According to PBEsol, monoclinic ordered Cs₀.₅Na₁.₅S (space group C2/m) has a bulk modulus of 18 GPa.